Calculated properties

At the DFT-PBEsol level, non-polar orthorhombic (Pbcn) HfO2 with Gd on 12.5% of the cation sites, Ti on 6.25% of the cation sites and compensating vacancies on 3.12% of the O sites (stress-free, one quasi-random Hf26Gd4Ti2O62 cell) (remark: not checked against measurements; the polar phase is strongly distorted) shows a ΔE relative to the polar Pca2_1 phase of 104.2 meV per formula unit.

At the r2SCAN+rVV10 level, a free-standing brookite TiO₂(111) slab with 4 cation layers (Miller indices referred to a 9.2 × 5.4 × 5.1 Å cell, clean surface) (remark: not checked against measurements; these methods wrongly put other TiO2 phases below rutile) shows an energy relative to bulk rutile (P42/mnm) of 335.0 meV per cation and a parent-crystal energy referenced to the bulk P42/mnm rutile phase of -15.8 meV per cation.

At the DFT-r2SCAN level, Mg/Hf co-substituted wurtzite AlN with cation-site fractions of 4.17% Mg and 4.17% Hf (cell relaxed to zero stress, single Al₄₄Mg₂Hf₂N₄₈ SQS, all units switched together via the layered hexagonal phase) (remark: not checked against measurements) shows a polarization reversal barrier of 197.5 meV per formula unit, an energy difference between the reversed and initial states at fixed dopant positions of 2.4 meV per formula unit and a Psp (half the switching charge along c) of 130.3 μC/cm2.

According to HSE06 on r2SCAN geometries (VASP), Sb_As at the ESF on the (111) plane in gallium monoarsenide (GaAs) [F4̄3m] (charge state 0, relative to its bulk site) (remark: not checked against measurements) has an E_seg (cubic stacking, 1.2 Å from the fault midplane toward the cation face) of -0.008 eV and a relative energy of the site in a hexagonally stacked layer 2.0 Å from the fault centre towards the anion-terminated face of -0.015 eV.

According to HISS, F on O's site in amorphous InGaZnO4 of low density (4.75 g/cm³) (Fermi level at the conduction band minimum, against ½F2 and ½O2) (remark: a learned potential made the glass; not checked against measurements; some of its traps are shallow in r2SCAN, and may ionise in a larger cell) has a root-mean-square deviation of the formation energy from its site average, charge -1 of 0.54 eV.

According to RPBE//rev-vdW-DF2, the NH₃ adsorbate on Ru(0001) (remark: the same calculation in rev-vdW-DF2 missed its lab check on binding energies) has a ΔG of adsorption at 200 °C and a pressure of 10 Pa, harmonic adsorbate model of 0.49 eV, a ΔG of adsorption at 300 °C and a pressure of 10 Pa, harmonic adsorbate model of 0.70 eV and a ΔG of adsorption at 400 °C and a pressure of 10 Pa, harmonic adsorbate model of 0.92 eV.

According to DFT-HSE06, O-deficient site (V_O) with 2 H added, close to the a-HfO₂/a-InGaZn₄O₇ interface (distance from interface 1 into the amorphous HfO₂: 0.2 Å) (remark: one site in one model; one charge is only metastable; the passivant doesn't stay bonded at the defect; the defect moves or rebonds away from this site; a nearby site is lower; a lower state of another sort isn't counted; includes a wider rearrangement of the stack; this method missed its lab check) has an ε(+4/+2) − E_VBM, a-InGaZn₄O₇ of 3.31 eV.

According to rev-vdW-DF2, Sn_Te in free-standing monolayer 2H-MoTe₂ (remark: such values missed their lab check) has a (−/2−) level relative to the valence band maximum of 1.33 eV, a (−/2−) level's depth below the conduction band minimum of -0.23 eV and an absolute (-1/-2) transition level (vacuum level = 0) of -3.75 eV.

According to optB88-vdW//rev-vdW-DF2, an acetylacetonate adlayer on the Al/Co-terminated CoAl(110) slab (0.91 nm² cell, acac: acetylacetonate) (remark: not checked against measurements; a forced packing, past saturation) has a coverage-dependent average formation energy per adsorbate, θ = 4.4 nm⁻², relative to CH₄, H₂O and H₂ in the gas phase of 4.35 eV.

At the B2GP-PLYP-D3(BJ)//ωB97X-D3(BJ) level, the vapor-phase elimination of atomic O from InO(OH) to give In(OH) (remark: not checked against measurements) shows a bond strength (BDE, 0 K) of 2.34 eV.

According to binary-encounter-Bethe (BEB) theory on Hartree-Fock orbitals with an ωB97M-V threshold, gaseous CF2=CH (name: 2,2-difluorovinyl radical) has a σ_max (total electron-impact ionization) of 5.32 Å².

At the rev-vdW-DF2 on r2SCAN+rVV10 geometries level, the reaction Hf-O + H2O → Hf-OH + H-O of one molecule with one Hf-O bond in amorphous HfSiO4 (mean over 3 typical bonds) (remark: the same calculation in r2SCAN+rVV10 missed its lab check on reaction energies; a learned potential made the glass; the search is unsure in glasses with a metal; many such bonds gave no path; at some sites the attacked bond doesn't fully break) shows a reaction energy relative to the gas-phase molecule and the pristine glass (negative = exothermic) of 0.00 eV.

According to ωB97M-V without VV10//ωB97X-D3(BJ), gaseous ZrF4(PH3) (name: tetrafluoro(phosphine)zirconium) (remark: not checked against measurements) has an isotropic static electronic polarizability of 9.52 Å^3.

At the PBEsol Born charges level, the cell's unreacted Si-H bonds (9, held in place) around the step H* + H* → H2(g) (at two bonded surface atoms (Ge-H and Ge-H)) on H-terminated Si(110) (computational cell 1.3 nm² in area) (remark: not checked against measurements; rough, from few k-points) shows a total integrated IR intensity of their stretching bands before the step (out-of-plane polarization) of 69 km/mol.

According to DFT-HSE06, Si on Ga's site near the interface of Si3N4 on the polar faces of GaN (depth 5.9 Å in GaN, interface 1 = Ga-polar (0001) GaN meeting Si₃N₄, 4 N nearest neighbours) (remark: one site in one model; shallow levels aren't counted) has a thermodynamically stable charge state for all Fermi levels in the GaN gap of 1 e.

At the r2SCAN on r2SCAN+rVV10 geometries level, one H2O molecule in ordinary-density a-SiO₂ constructed with a bond-switching algorithm (remark: not checked against measurements; the glass is a bond-switching model; in some cells a lower path may be missing) shows an energy barrier for permeation from the gas phase to the highest saddle point on the most favourable path through the glass, median across 5 simulation cells of 0.27 eV and a median Ea for diffusion (highest transition state on the easiest route through the glass vs. the most stable site, n = 5 cells) of 0.68 eV.

At the DFT-PBEsol level, the step running along the [11̄1] direction on the (110) facet of molybdenum (Mo) [Im3̄m] (average over 10-fold coordinated Mo atoms (neighbors within 3.25 Å) on the stepped (4 3 1̄) surface with 8.9 Å wide terraces and unreconstructed single-layer steps) shows a z − z_bulk (z along the outward normal of the vicinal surface) of -0.09 angstrom, a mean bond strain with respect to the bulk crystal of -1.4 % and a mean energy of the filled d states (EF set to zero) of -2.36 eV.

According to RPBE//rev-vdW-DF2, the reaction NiCp(NO)* + H* → Ni(NO)* + CpH* on Ni-terminated δ-Ni2Si(100) (axes b < a < c) (remark: this method puts whole depositions too far uphill) has a reaction energy at infinite separation of the adsorbed species of -0.39 eV.

According to r2SCAN + Boltzmann transport with electron-phonon scattering, rock-salt yttrium monobismuthide (remark: this method missed its lab check on Hall coefficients for a constant mean free path; without dispersion, so weakly bound layers or chains may lie too far apart) has a low-field Hall coefficient R0 at T = 295 K of 10.5 ×10⁻¹⁰ m³/C and a phonon-limited μH(295 K) of 38 cm²/(V s).

According to r2SCAN+rVV10, an unsupported 5-cation-layer (111) slab cleaved from ferroelectric o-Hf₀.₅Zr₀.₅O₂ (Pca21) (P ∥ c, alternating Hf/Zr planes, 1×2 cell, 3 adsorbed F⁻ (+ face) and 3 O → F (− face) per 91 Å²) (remark: not checked against measurements; the k-mesh can miss a band edge) has an electron affinity from the bulk CBM at the positive polar surface of 2.68 eV and an electron affinity (EA) based on the bulk conduction band edge, on the face with negative polarisation charge of 2.09 eV.

At the DFT-r2SCAN level, a freestanding 0.62-nm-thick (111)-oriented thin film of nickel disilicide (NiSi₂) [Fm3̄m] (6 atomic planes, Si termination top and bottom, bulk-truncated d12(Si–Ni) = 0.78 Å, 300 K, I ∥ [101̄]) (remark: not checked against measurements; a slightly lower magnetic state may exist) shows a Sharvin conductance per unit width with EF shifted by -0.2 eV of 3.50 G₀/nm, a Sharvin conductance per unit width with EF shifted by -0.1 eV of 3.52 G₀/nm, a Sharvin conductance per unit width with EF shifted by +0.1 eV of 5.63 G₀/nm and a Sharvin conductance per unit width with EF shifted by +0.2 eV of 5.39 G₀/nm.

At the r2SCAN+rVV10 level, 12.5% Ce-substituted polar orthorhombic HfO₂ (Pca21) with layer-by-layer dopant filling of adjacent cation planes normal to a (mechanically free Hf₂₈Ce₄O₆₄ cell, single-domain switching, spacer layers turning polar and polar layers nonpolar) shows an average relative displacement of anions and cations on polarization reversal of 0.564 angstrom and a path-averaged dynamical charge of the anion of -1.92 e.

At the optB88-vdW//rev-vdW-DF2 level, the reaction Ir(CH2CHCHCH2)Cp(g) + 18 HCOOH(g) → Ir(s) + 27 CO(g) + 29/2 H2(g) + 9 H2O(g) (remark: this method missed its lab check, putting depositions too far uphill) shows a ΔEel for the reaction of 25.35 eV, a reaction free energy at 200 °C with each gas at 1 bar of -0.41 eV, a reaction free energy at 300 °C with each gas at 1 bar of -4.86 eV and a reaction free energy at 400 °C with each gas at 1 bar of -9.32 eV.

According to r2SCAN+rVV10, a C atom (in C2H6N; bonded to 3 H and N; one of 2 alike) of the adsorbed product of the step Hf(NMe2)4 → Hf(NMe2)3* + NMe2* on bare Al(111) surface (at a coverage of 0.91/nm²) (remark: the product may have lower forms) has a smallest bonded C–H distance of 1.09 angstrom, a length of the longest carbon–hydrogen bond of 1.10 angstrom, a length of the C–N bond of 1.44 angstrom and a vertical offset Δz from the highest non-H atom of the pre-adsorption surface of 3.3 angstrom.